DFT results

According to AM05, a (100) slab of BaCdBiF (slab thickness of about 9 Å, indexed in the ordered cell, Bi atoms nearest the surface replaced with As) has an electron affinity of 1.58 eV.

At the HLE16 level, the (010) surface of Y4N2Te3 in C2/m (4.0 Å film) shows an electron affinity of 3.72 eV.

According to GGA-PBEsol, a (100) slab of Na2Tl3Br5 (slab thickness of about 13 Å, indexed in the ordered cell, Tl atoms nearest the surface replaced with In) has an electron affinity of 3.32 eV.

According to TPSS, a 2D form of GeBi2Se4 in R3m (1L) (remark: doubtful) has an electron affinity of 4.81 eV.

At the r²SCAN level, Cs3ReO4(100) surface in I-42m (6.7 Å thick film) shows an electron affinity of 1.21 eV.

At the GGA-PBEsol level, copper gallium telluride(11-20) surface in P3m1 (8.5 Å thick film) shows an electron affinity of 4.05 eV.

According to SOGGA, chalcopyrite zinc germanium nitride(110) surface (6.4 Å thick film) has an electron affinity of 4.27 eV.

At the GGA-PBEsol level, a (100) slab of Rb2NaMnF6 (ca. 12 Å thick) shows an electron affinity of 4.17 eV.